DFT results

crystal  system  theory  remark  result
TiCl4 adsorbed on hydroxylated monoclinic HfO2(001), with 7.6 bridging OH per nm²  coverage 0.95 per nm², intact  r2SCAN+rVV10  -  shortest adsorbate–surface Cl–Hf distance 2.68 Å; shortest adsorbate–surface Ti–O distance 1.90 Å; closest H···Cl hydrogen-bonding contact, surface O-H as donor 2.37 Å; largest change in titanium-chlorine bond length on adsorption 0.241 Å
Ru(10$\bar{1}$0) at zero adsorbate coverage  etch step CCl4(g) → CCl (on 3 Ru) + 3 Cl (each on 2 Ru) (CCl4 breaking its C-Cl bond), 0.92 nm^2 surface supercell  RPBE//r2SCAN+rVV10  not checked against measurements; its electronic state is in doubt; r2SCAN+rVV10's magnetism here may be an artefact  adsorption energy of the unreacted molecule (negative = exothermic) -0.25 eV; reaction energy from the separated reactants to the product -6.42 eV